Computed values

PBE+D3(BJ) predicts that InBSb$_{2}$ in P3m1 has a cell volume per atom of 25.7 Å^3/atom.